Computed values

compound, space group, theory, N(E) within ~0.4 eV of EF [states/eV per atom]
Sr₂NiZnN, No. 123, AM05, 0.689
Ta6SeS, Pm-3, r²SCAN+SOC, 0.435
La₆Sn₃O₂, No. 139, DFT (r2SCAN), 0.491
La₂Pt₂SbAs, No. 12, r²SCAN+SOC, 0.334